First-principles data

| compound | symmetry | case | theory | remark | result |
|---|---|---|---|---|---|
| AlN | P63mc | Sn on Al's site at the threading mixed (a+c) dislocation, Burgers vector 1/3⟨11-23⟩, line along [0001], glide plane (1-100), lowest core structure found, one defect per 10.0 Å of line | HSE06 on r2SCAN geometries | not checked against measurements | most stable charge state at the dislocation core with the Fermi level at mid-gap -1 e; equilibrium charge state q in the bulk for EF = E_VBM + Eg/2 1 e; (+1/-1) transition level above the bulk valence band maximum for the defect at the dislocation core 2.70 eV; Fermi level above the bulk VBM at which the defect in the bulk changes between charge states +1 and -1 4.50 eV |
| fluorinated β-Ga₂O₃(010) in a reconstructed form, with terminal F and bridging F, after 0.7 O nm⁻² were each exchanged for 2 F | - | reaction O(surface) + F2(g) → 2 F(surface) + 1/2 O2(g), 1.37 nm² cell | RPBE//r2SCAN+rVV10 | not checked against measurements; a rebuilt layer, which a real surface needn't reach | integral reaction energy at this coverage, averaged from zero coverage -4.06 eV |
| the reaction Al(CH3)3Cl* → Al(CH3)3* + Cl* on Al-terminated Al3Ta(110) precovered with 8.6 C per nm² | - | 1.4 nm² cell | r2SCAN+rVV10//rev-vdW-DF2 | the same calculation in rev-vdW-DF2 missed its lab check on clean surfaces' barriers; the surface itself rearranges; the layer rearranges into a lower form than its reference; the layer has a lower arrangement that the search missed; counts from the reactant's rearranged layer; may include a further rebuilding of the surface | activation barrier relative to the adsorbed reactant 0.56 eV |
| clean InAs(110) surface | - | etch step *InCl + HCl(g) → *InCl-Cl + H (on 1 As), where Cl is shared with In (HCl splitting its H-Cl bond; once the site has reacted with 1 HCl), 1.57 nm² cell | transition-state theory on rev-vdW-DF2//r2SCAN+rVV10 | not checked against measurements; a barrierless path may exist; the molecule first splits at other atoms | log base 10 of the number of barrier crossings per second per open site from the gas at 600 °C and 1 Torr 4.3; log10(k/s⁻¹) at 25 °C, from an intermediate 2.2; log10(k/s⁻¹) at 250 °C, from an intermediate 6.6; log10(k/s⁻¹) at 600 °C, from an intermediate 8.9 |
| wurtzite AlN with C on 2.08% of the anion sites and O on 2.08% of the anion sites | - | stress-free, Al48CN46O cell, uniform polarization reversal through the layered hexagonal structure | HSE06 on r2SCAN+rVV10 geometries | not checked against measurements | polarization reversal barrier 212.1 meV per formula unit |
| pristine (-111) facet of m-HfO₂ | - | C atom (in C6H18N3Sn; bonded to 3 H and N; C-N 1.47 Å; one of 5 alike) of the adsorbed product of the step Sn(NMe2)4 → Sn(NMe2)3* + NMe2*, coverage 0.76 per nm² | r2SCAN ΔSCF on r2SCAN+rVV10 geometries | not checked against measurements; the product may have lower forms | C 1s BE shift vs. C bonded to 3 H and N in Sn(NMe2)4(g) 0.20 eV; C 1s core-level shift in the initial-state approximation, referenced to C bonded to 3 H and N in gaseous tetrakis(dimethylamino)tin 1.35 eV; final-state effect in the C 1s core-level binding energy shift with respect to C coordinated to 3 H and N in gas-phase TDMASn -1.15 eV |
| amorphous 1:4:1 indium-gallium-zinc oxide | - | Ga atom (bonded to 4 O; 2.92 Å from the defect) at an O vacancy (charge +2; the missing O was bonded to 1 In, 1 Ga and 1 Zn; nearest metals Ga at 2.4 Å, Zn at 2.6 Å, In at 2.6 Å, Ga at 2.8 Å and Ga at 2.9 Å) | r2SCAN | such values missed their lab check; a learned potential made the glass | quadrupole interaction constant C_Q of the ⁷¹Ga nucleus -24.8 MHz; quadrupolar asymmetry 0.81 |
| reaction Ni(tmeda)Cl* + Al(CH3)3Cl* → Ni(tmeda)(CH3)Cl* + Al(CH3)2Cl* on Al-terminated NiAl(100) | - | tmeda: tetramethylethylenediamine | RPBE//rev-vdW-DF2 | this method puts whole depositions too far uphill; a bond is so stretched that an adsorbate may be little more than its pieces | energy of reaction with all species adsorbed separately 0.04 eV |
| β-Si₃N₄(0001) surface terminated with 6.0 NH₂ and 6.0 NH per nm² | - | band of the antisymmetric deformation of CH3 bonded to N (mixed with the antisymmetric deformation of CH3 bonded to C; 2 modes per cell) at the reacting site after the step N-Hf(NH2)(NEtMe)2* + NH3 → N-Hf(NH2)2(NEtMe)* + HNEtMe (earlier: Hf(NEtMe)4 binds at N-H and loses NEtMe as HNEtMe, then NH3 replaces the grafted group's NEtMe with NH2, releasing HNEtMe), 1.5 nm² cell | rev-vdW-DF2 | such values missed their lab check in r2SCAN+rVV10; the product may have lower forms | mean harmonic wavenumber weighted by IR intensity 1439 cm^-1 |
| reaction WOCl4* + Si* → WOCl3* + SiCl* on Si-terminated tetragonal WSi2(112) precovered with 12.1 O per nm² | - | 1.24 nm² cell | optB88-vdW//rev-vdW-DF2 | the same calculation in rev-vdW-DF2 missed its lab check on clean surfaces' barriers; the surface itself rearranges; the layer rearranges into a higher form than its reference, and a lower one may exist; an adsorbed state may be short-lived; the barrier may be far too high, as the path may not begin at the reactant's lowest pose; may include a further rebuilding of the surface; a lower path may have been missed | reverse activation energy relative to the separately adsorbed products 3.73 eV |
| alpha-Al₂O₃ | R-3c, No. 167 | complex of germanium incorporated on the aluminum sublattice and carbon incorporated on the oxygen sublattice, charge 0, C1 symmetry, local vibrational mode: the only one | HSE06 at r2SCAN's lattice | its lab check passed, but had no case like this | ν_harm 982 cm^-1 |
| elementary step Mo(CH₂CHCHCH₂)₂(CH₂CHCHCH)* + * → Mo(CH₂CHCHCH₂)₂* + CH₂CHCHCH* on Mo(110) | - | - | RPBE//rev-vdW-DF2 | this method puts whole depositions too far uphill | energy of reaction with all species adsorbed separately -0.04 eV |
| an O vacancy near the interface of HfO2/SiO2 on Si(110) | - | 0.3 Å into the amorphous SiO2 from interface 2, the first interface of SiO2 with HfO2, at a site bonded to 1 Hf + 1 Si | r2SCAN | one site in one model; shallow levels aren't counted; includes a wider rearrangement of the stack | stable charge state throughout the Si band gap 2 e |
| reaction Ir(EtCp)(cod)* → Ir(EtCp)* + cod* on Ir(111) precovered with 0.6 (EtCp) per nm² | - | 1.61 nm² cell, cod: 1,5-cyclooctadiene | harmonic transition-state theory on RPBE//rev-vdW-DF2 | a lower path, on which other bonds change too, may exist; DFT didn't follow the whole path; may be too fast, as any rise to the separated fragments isn't counted | log10 of the reactive sticking coefficient at 300 °C, neglecting site blocking by the layer -25.4 |
| dissociation of adsorbed SiHCH₃ to adsorbed SiCH₃ and H on Sc/Si-terminated ScSi(010) (unit cell with c < a < b) | - | - | r2SCAN+rVV10//rev-vdW-DF2 | not checked against measurements | energy of reaction with all species adsorbed separately -0.21 eV |
| low quartz (SiO₂) | - | complex of germanium incorporated on the silicon sublattice and carbon incorporated on the silicon sublattice, net spin 1 μB at charge +1 and 0 μB at charge 0 | HISS | one vibration describes it poorly; from an extrapolated curve; such values missed their lab check | dimensionless Huang–Rhys coupling constant S for the defect relaxing in charge state +1 from its charge 0 geometry 87 |
| zinc-blende BN | - | complex of a boron vacancy defect and carbon incorporated on the nitrogen sublattice, charge -1, spin 1/2, about Cs symmetry, nucleus: N with 4 B at 1.55 to 1.59 Å, 2.48 Å from the atom with the most spin, mean of 2 alike | r2SCAN on HSE06 geometries | - | quadrupolar coupling constant CQ for nitrogen-14 0.05 MHz; net unpaired spin inside the atomic Voronoi polyhedron 0.028 electrons |
| O_i near the a-HfO₂/a-In₂O₃ interface | - | 1.4 Å into the amorphous In2O3 from interface 1, bonded to 2 In + 1 O at charge +2, bonded to 4 In at charge -2, Fermi level at the VBM of amorphous In2O3, against O2 molecules | HSE06 | one site in one model; not checked against measurements | E_f (q = 0) 0.77 eV |
| amorphous 1:2:1 indium-gallium-zinc oxide | - | Zn atom (bonded to 4 O; 3.85 Å from the defect) at an O vacancy holding one H (charge -1; as H on metal; the missing O was bonded to 1 In, 1 Ga and 1 Zn; nearest metals Ga at 1.8 Å, Zn at 2.1 Å, In at 2.6 Å, Zn at 3.0 Å and Ga at 3.2 Å) | HSE06 on r2SCAN geometries | such values missed their lab check; a learned potential made the glass; it may ionize in a larger cell; metals trap two of the electrons, and in HSE06 such forms are almost never as stable as charge +1 | ⁶⁷Zn NQCC (C_Q) 25.6 MHz |
| zircon (ZrSiO₄) | - | complex of yttrium incorporated on the zirconium sublattice and fluorine incorporated on the oxygen sublattice, charge +1, spin 1/2, about C1 symmetry, nucleus: O with 1 Si at 1.60 Å, 1 Zr at 2.21 Å and 1 Y at 2.33 Å, 2.53 Å from the atom with the most spin | HSE06 | - | ¹⁷O Fermi contact term -3.75 MHz; uniaxial hyperfine constant b of the oxygen-17 nucleus (A∥ = a + 2b) -9.81 MHz; ¹⁷O quadrupolar coupling constant CQ -3.37 MHz; η_EFG 0.69; net unpaired spin inside the atomic Voronoi polyhedron 0.055 electrons; l = 0 projected spin population in the atom's PAW sphere 0.001 electrons |
| a-In-Zn-O (cation ratio In:Zn = 2:1) | - | O atom (bonded to 3 In and 1 Zn; 3.98 Å from the defect) at interstitial H (charge -1; as H on metal; nearest metals In at 1.9 Å, In at 2.0 Å, Zn at 2.9 Å, In at 3.1 Å and In at 3.1 Å) | r2SCAN | not checked against measurements; a learned potential made the glass; usually not the lowest form at this charge; without the cell's charged background, about 0.2 eV higher per unit of positive charge; with the core hole its sign may differ | O 1s XPS binding energy shift (initial-state approximation) referenced to the mean of all O sites in the defect-free film 0.10 eV; initial-state chemical shift of the O 1s XPS binding energy from the same atom's defect-free value -0.04 eV |
| the gas-phase dissociation CoCp(CO)(py) → CoCp(py) + CO | - | py: pyridine | PBE0-D3(BJ)//ωB97X-D3(BJ) | not checked against measurements; a ground state's spin is unsure | 0 K bond dissociation energy 1.22 eV |
| ordered Ga₀.₇₅Al₀.₂₅P | P-43m, No. 215 | sodium incorporated on the aluminum sublattice, an ordered alloy | DD-RSH-CAM | - | (0/-) thermodynamic transition level above the valence band edge 0.57 eV; (0/-) thermodynamic transition level below the conduction band edge 1.80 eV; (-/2-) thermodynamic transition level above the valence band edge 0.91 eV; (-/2-) thermodynamic transition level below the conduction band edge 1.47 eV |
| Al-doped tetragonal (P42/nmc) ZrO₂ with Al on 12.5% of cation sites and compensating vacancies on 3.12% of O sites | - | clamped to the polar phase's (111) plane at 0% biaxial strain, in its own lowest orientation, one quasi-random Zr28Al4O62 cell | HSE06 on r2SCAN+rVV10 geometries | not checked against measurements; the tetragonal cell is distorted, and is tetragonal only on average | computed band-gap energy (counting any defect levels) 5.43 eV |
| aqueous oxidation of the Ge-Ge bond of Ge(OGeH3)3-GeH3 (a cluster model of germanium under its native oxide) by peracetic acid | - | 3 further explicit waters, etchant at 1 mol/L, multistep oxidation | ωB97M-V/C-PCM//B3LYP-D4 | this method missed its lab check; B3LYP-D4 and ωB97M-V disagree, so the saddle may be misplaced; ωB97M-V's barriers for Ge and SiGe are far above those from measured etch rates | Gibbs free energy barrier at 25 °C (largest rise from the reactants or any preceding minimum) 119.4 kJ mol⁻¹; log₁₀(k_TST/s⁻¹) per bond (25 °C, [etchant] = 1 M) -8.1 |
| HfAl₂O₅ with an amorphous structure | - | reaction Hf-O + H2 → Hf-H + H-O of one molecule with one Hf-O bond, at one 2.09 Å bond picked for a low transition state, with the attacked Hf bonded to 6 O, and the leaving O to 2 Al and 1 Hf at angles of 99° and 111° to the bond | r2SCAN on r2SCAN+rVV10 geometries | the same calculation in r2SCAN+rVV10 missed its lab check on reaction energies; a learned potential made the glass; other bonds change too; the search is unsure in glasses with a metal; the attacked bond doesn't fully break | E(product) − E(empty glass) − E(free molecule) 1.10 eV |
| interstitial F in the coincidence interface of NiSi₂(111), terminated by Si, with TiN(111), terminated by N | - | one solute atom per 0.88 nm², matched at 7:12 surface cells, rotated by 10.9°, TiN strained by -2.8% and -2.8% | RPBE | not checked against measurements; an idealized interface, with no sites tried inside the TiN | E_seg,min (bulk interstitial reference in NiSi₂, negative = bound) -2.13 eV |
| wurtzite GaN | P63mc | Li on Ga's site next to Si on Ga's site, charge 0, Cs symmetry, local vibrational mode: the 10th highest of 11, in a phonon gap | r2SCAN | its lab check passed, but had no case like this | ν_harm 399 cm^-1; ω_harm (⁶Li substituted for ⁷Li at the defect Li) 408 cm^-1 |
| Ta₂C | P-3m1, No. 164 | bound O–vacancy pair, with the vacancy on the C site,, O next to 6 Ta | PBEsol on rescaled r2SCAN geometries | not checked against measurements | interstitial O–vacancy binding energy without zero-point correction (positive = attractive) 2.48 eV; energy released when the vacancy captures an interstitial O atom (positive if exothermic, with r²SCAN zero-point correction) 2.49 eV |
| [Mn(C₂O₄)(H₂O)₄]⁺ dissolved in water | - | octahedral, quintet, ligand bound by 2 carboxyl O; ligand, in any protonation state: oxalate | B3LYP-D4/C-PCM with no outer waters | - | O–H bond length for the most positively charged H 0.974 angstrom; ZPE correction 327.6 kJ mol⁻¹; coordination number of Mn 6 |
| bilayer of GaSe-type Ga2SeTe (Se-Ga-Ga-Te from the bottom) in AbbA BccB stacking | - | sites lettered from the bottom, anions in capitals | LDA | not checked against measurements | energy of the valence band top measured from the vacuum level above -4.992 eV; conduction-band minimum (CBM) measured from the upper-surface vacuum level -4.043 eV |
| O adatom on Si-precovered (15.6 per nm²), Si-terminated NiSi₂(111) | - | 1.15 nm² cell | r2SCAN+rVV10//rev-vdW-DF2 | the same calculation in rev-vdW-DF2 missed its lab check on clean surfaces | formation energy with H₂O(g) and H₂(g) as reference states -0.74 eV; adsorption energy penalty vs. the clean surface (positive = weaker binding) -0.73 eV |